Q: What does HSE06 give for a missing oxygen atom in lanthanum carbonate fluoride [P$\bar{6}$2m] (Wyckoff site 3g, x = 0.42, y = 0, z = 0.5) (remark: The perfect crystal gains by a distortion that a defect or a carrier set off in another calculation, so it is probably unstable at 0 K, and these numbers are for the undistorted form)?
A: The transition level above valence band (+2/+1) is 2.75 eV, the transition level below conduction band (+2/+1) is 4.09 eV, the transition level above valence band (+1/0) is 2.89 eV, the transition level below conduction band (+1/0) is 3.95 eV, the transition level above valence band (0/-1) is 5.81 eV and the transition level below conduction band (0/-1) is 1.03 eV.

Task: estimate the r²SCAN+rVV10 result for the (10-14) surface of Bi2Te3-type In2Te3 [R-3m] (ending in In over Te).
Answer: outer atoms move out from slab middle (In) -0.94 Å

Task: estimate the r²SCAN with HSE06 band edges result for antisite rubidium on the lithium sublattice in Rb$_2$Li$_{14}$Pb$_3$O$_{14}$ [Immm] (16o site at (0.23, 0.34, 0.13)).
Answer: zero phonon line (electron capture at charge +1) 2.34 eV, relaxation energy (electron capture at charge +1) 1.03 eV, mean phonon energy (electron capture at charge +1) 57 meV, lower bound on the Huang Rhys factor (electron capture at charge +1) 18.3, classical barrier to nonradiative capture (electron capture at charge +1) 0.41 eV and emission peak if radiative (electron capture at charge +1) 1.31 eV

Task: estimate the r²SCAN+U on a learned potential's paths result for vacancy-mediated fluorine self-diffusion in rutile nickel difluoride [P4$_2$/mnm] (ion charge: -1, path: the easiest).
Answer: migration barrier 0.81 eV